crystal & symmetry & theory & density of states within about 0.2 eV of the Fermi energy [states/eV per atom] & highest spin moment of any atom [μ_B] \\
\hline
CaAu3Ni2 & P6/mmm & vdW-DF-cx & 0.673 & 0.000 \\